Computed values

monoclinic HfO2(-111), initially bare, with O replaced by 2 Br at 3.1 per nm², recoil ejection of HfBr from the surface, one trajectory at a recoil energy of 27.44 eV, collective outward-normal kick to HfBr including bridging ligands, 4 Hf-O, 1 Hf-Br and 1 Br-Hf surface bonds, Hf 2.50 Å below the highest atom, 1.31 nm² cell, 0 K, departing species defined as the kicked atoms and any ligands hanging on them, excluding any that split off
functional: r2SCAN molecular dynamics
maximum restoring force on the departing fragment: 6.57 eV/Å
rise of the leaving fragment at the point of greatest force pulling it back: 0.84 angstrom